Sn13C (I-4m2); BEEF-vdW (remark: doubtful: it includes the strain energy of another functional's geometry); E_form 0.28 eV per atom
Si2Te5 (C2/m); WC (remark: doubtful: it relaxed to a cell whose proportions differ from the given one's by over 8%); E_form 0.10 eV per atom
Ta3YO9 (#62); MACE-MPA-0+D3(BJ) (machine-learned potential); E_form -3.23 eV per atom
TcCsI6 (#166); LDA; E_form -0.87 eV per atom